Simulation summary

formula & system & theory & remark & E$_a$ from the adsorbed reactant [eV] \\
\hline
splitting of surface-bound (CH$_3$)$_3$CNH$_2$ into surface-bound CH$_3$C(CH$_2$)(CH$_3$)NH$_2$ and one H adatom on Ru(0001) with C6H5C2H5 preadsorbed at an areal density of 1.3 nm⁻² & 1.59 nm² cell, PhEt: ethylbenzene & optB88-vdW//rev-vdW-DF2 & the same calculation in rev-vdW-DF2 missed its lab check on clean surfaces' barriers & 0.79 \\
the reaction CH3CH2I* → CH3CHI* + H* on Ir(111) precovered with 1.9 (MeCp) per nm² & 1.61 nm² cell & RPBE//rev-vdW-DF2 & the barrier may be too high, as the path starts above the reactants' lowest state; the reactant is unbound in this method, so this means little & 1.41 \\
reaction Ni(iPr-amd)2* → Ni(CH3CH(CH2)NC(CH3)NCH(CH3)CH3)(iPr-amd)* + H* on Al/Ni-terminated NiAl(110) precovered with 12.2 Al per nm² & 1.64 nm² cell, iPr-amd: N,N'-diisopropylacetamidinate & optB88-vdW//rev-vdW-DF2 & the same calculation in rev-vdW-DF2 missed its lab check on clean surfaces' barriers; the surface itself rearranges & 1.31 \\